r2SCAN molecular dynamics predicts that the recoil ejection of Br from the surface of reconstructed OH-terminated amorphous InGaZnO4 after substitution of OH by Br at an areal density of 1.7 nm⁻² (Br atom 0.85 Å below the topmost atom, with 1 Br-Ga bond to the surface, 5.108 eV recoil along the outward surface normal, 1.16 nm² cell, 0 K, single trajectory) (remark: a learned potential made the glass) has a force pulling the Br back (at 14.8 fs) of 1.90 eV/Å, a force pulling the Br back (at 31.3 fs) of 2.02 eV/Å, a force pulling the Br back (at 49.3 fs) of 1.75 eV/Å, a force pulling the Br back (at 71.8 fs) of 1.40 eV/Å, a force pulling the Br back (at 98.8 fs) of 1.01 eV/Å and a force pulling the Br back (at 131.8 fs) of 0.45 eV/Å.